At the DD-RSH-CAM level, interstitial Mo in cubic BAs (space group F-43m) shows a shortest Mo–B separation, defect charge +1 of 2.07 Å and a shortest Mo–B separation, defect charge 0 of 2.10 Å.